## thermal ALD of HfSi on Si-terminated HfSi(210) (axes b < c < a) from Hf(CH3O)(MeCp)2(CH3), then Si3H8, doses: 10 Pa for 2 s then 100 Pa for 10 s, with 5 s purges
a mean-field microkinetic model on r²SCAN+rVV10//rev-vdW-DF2 (worse than guessing on published processes) results
remark: this model missed its lab check; the model has no sink for the precursor's carbon, so any that stays limits growth; no growth of HfSi, with solid SiC favoured; that may be false, as this functional puts deposition too far uphill
net Hf growth per cycle (200 °C): 0.00 atoms/nm²
net Si growth per cycle (200 °C): 0.00 atoms/nm²
net Hf growth per cycle (300 °C): 0.00 atoms/nm²
net Si growth per cycle (300 °C): 0.00 atoms/nm²
net Hf growth per cycle (400 °C): 0.00 atoms/nm²
net Si growth per cycle (400 °C): 0.00 atoms/nm²